DFT results

Within PBEsol+DMFT, Ti2VSe6 in No. 12 is found to have a max. long-lived d moment (PM state) of 1.023 Bohr magnetons, a maximum equal-time d-shell moment of 2.007 Bohr magnetons and a quasiparticle mass renormalization of 1.734.
Within PBEsol+DMFT, Zr2VFe3 in No. 166 is found to have a max. long-lived d moment (PM state) of 0.762 Bohr magnetons and a maximum equal-time d-shell moment of 1.978 Bohr magnetons.
Ba3Pd2PtMn3Ga3 in Cm was studied in PBEsol+DMFT, where its max. long-lived d moment (PM state) equals 3.620 Bohr magnetons and its maximum equal-time d-shell moment equals 3.729 Bohr magnetons.
a VFeSb(11-20) slab in No. 194 (thickness t = 4.3 Å) was studied in PBEsol+DMFT, where its max. long-lived d moment (PM state) equals 1.412 Bohr magnetons, its maximum equal-time d-shell moment equals 2.173 Bohr magnetons and its quasiparticle mass renormalization equals 2.564.
A neutral Al vacancy defect (8-fold site) in CaFe2Al3 in No. 63 (24 atoms/cell) was studied in PBEsol+DMFT, where its max. long-lived d moment (PM state) equals 1.377 Bohr magnetons and its maximum equal-time d-shell moment equals 2.078 Bohr magnetons.
A nanosheet of TiCl2 was studied in PBEsol+DMFT, where its max. long-lived d moment (PM state) equals 0.053 Bohr magnetons and its maximum equal-time d-shell moment equals 1.557 Bohr magnetons.
A Mn substitutional on Ge in L21 FeCo2Ge (1 of 8 replaced) was studied in PBEsol+DMFT, where its max. long-lived d moment (PM state) equals 3.535 Bohr magnetons and its maximum equal-time d-shell moment equals 3.698 Bohr magnetons.
Within PBEsol+DMFT, a Sc substitutional on Ti in B11 TiAg in No. 129 (1 of 16 replaced) is found to have a max. long-lived d moment (PM state) of 0.087 Bohr magnetons and a maximum equal-time d-shell moment of 1.678 Bohr magnetons.
An Ag substitutional on Ta in trirutile NiTa2O6 (doped with 12.5% silver) was studied in PBEsol+DMFT, where its max. long-lived d moment (PM state) equals 1.839 Bohr magnetons and its maximum equal-time d-shell moment equals 1.885 Bohr magnetons.
ScCoNiGa in No. 216 was studied in PBEsol+DMFT, where its max. long-lived d moment (PM state) equals 0.494 Bohr magnetons and its maximum equal-time d-shell moment equals 1.465 Bohr magnetons.
MnFe6Ge in No. 187 was studied in PBEsol+DMFT, where its max. long-lived d moment (PM state) equals 0.817 Bohr magnetons and its maximum equal-time d-shell moment equals 2.300 Bohr magnetons.
Fe8Co in No. 139 was studied in PBEsol+DMFT, where its max. long-lived d moment (PM state) equals 2.021 Bohr magnetons and its maximum equal-time d-shell moment equals 2.477 Bohr magnetons.
Within PBEsol+DMFT, a Zn substitutional on Ga in Fe5Ga in No. 12 (1 of 4 replaced) is found to have a max. long-lived d moment (PM state) of 2.222 Bohr magnetons and a maximum equal-time d-shell moment of 2.563 Bohr magnetons.
La3Fe2Sn7 in P2/m was studied in PBEsol+DMFT, where its max. long-lived d moment (PM state) equals 0.698 Bohr magnetons and its maximum equal-time d-shell moment equals 1.853 Bohr magnetons.
a Mn2B(010) slab in No. 70 (thickness t = 3.5 Å) was studied in PBEsol+DMFT, where its max. long-lived d moment (PM state) equals 3.288 Bohr magnetons and its maximum equal-time d-shell moment equals 3.508 Bohr magnetons.
Within PBEsol+DMFT, the (001) surface of VSiO3 in C2/c (9.9 Å film) (remark: not the ground state) is found to have a max. long-lived d moment (PM state) of 2.956 Bohr magnetons and a maximum equal-time d-shell moment of 3.020 Bohr magnetons.
IrCoRhAl4 in Amm2 was studied in PBEsol+DMFT, where its max. long-lived d moment (PM state) equals 0.135 Bohr magnetons, its maximum equal-time d-shell moment equals 1.361 Bohr magnetons and its quasiparticle mass renormalization equals 1.168.
Sc3Co2RhPt6 in No. 12 was studied in PBEsol+DMFT, where its max. long-lived d moment (PM state) equals 1.515 Bohr magnetons, its maximum equal-time d-shell moment equals 1.822 Bohr magnetons and its quasiparticle mass renormalization equals 3.658.
An Al substitutional on Zn in Cs2MnZnF6 in No. 225 (1 of 4 replaced) was studied in PBEsol+DMFT, where its max. long-lived d moment (PM state) equals 4.928 Bohr magnetons and its maximum equal-time d-shell moment equals 4.935 Bohr magnetons.
Sr2TiMoO6 in No. 123 was studied in PBEsol+DMFT, where its max. long-lived d moment (PM state) equals 0.995 Bohr magnetons, its maximum equal-time d-shell moment equals 1.881 Bohr magnetons and its quasiparticle mass renormalization equals 2.014.
An Al substitutional on As in Ti2CAs in No. 194 (doped with 12.5% aluminum) was studied in PBEsol+DMFT, where its max. long-lived d moment (PM state) equals 0.088 Bohr magnetons and its maximum equal-time d-shell moment equals 1.568 Bohr magnetons.
Within PBEsol+DMFT, a Mn5Ni(10-10) slab in No. 189 (thickness t = 3.7 Å) is found to have a max. long-lived d moment (PM state) of 2.254 Bohr magnetons and a maximum equal-time d-shell moment of 2.863 Bohr magnetons.
Within PBEsol+DMFT, Se substituting for S (4-fold site) in BaCo2S3 in Cmcm (1 in 12) is found to have a max. long-lived d moment (PM state) of 1.091 Bohr magnetons and a maximum equal-time d-shell moment of 1.768 Bohr magnetons.
Fe7Co in No. 123 was studied in PBEsol+DMFT, where its max. long-lived d moment (PM state) equals 1.824 Bohr magnetons and its maximum equal-time d-shell moment equals 2.362 Bohr magnetons.